Computed values

At the r2SCAN ΔSCF level, a Hf atom (bonded to 5 O at 1.95 to 2.41 Å and 1 N at 2.19 Å; 3.2 Å from the defect's centre; 2.3 Å into the monoclinic HfO2(010) from the electrode's outer plane) at an O vacancy (4.2 Å into the monoclinic HfO2(010) from the electrode's outer plane) in a stack of monoclinic HfO2(010) between TiN(001) electrodes (remark: atoms' shifts narrowly missed their lab check; one small model of the interface; the stack has a lower, rebuilt form; atoms move off their sites; a final state screened by an electron from the metal, up to 1 eV under the poorly screened one; the oxide's binding energies are probably too high) shows a shift in Hf 4f core-electron binding energy (CEBE) on going from HfF<sub>4</sub> gas (vacuum-level zero) to the solid (Fermi-level zero) of -8.73 eV.